First-principles data

formula, case, theory, remark, Φn(P away from electrode) − Φn(P toward electrode) [eV]
shorted metal-ferroelectric-metal structure of Pca2_1 Hf0.5Zr0.5O2(001) with Ir(111) as top and bottom electrodes, "8 cation planes thick, ordered alloy, fcc Ir strained to fit the film, abrupt single-domain model, polarization counted from cubic fluorite", PBEsol on r2SCAN+rVV10 geometries, the same calculation in r2SCAN+rVV10 missed its lab check; the electrode is strained by up to 6.7%; includes any change in the interface's bonding, -0.44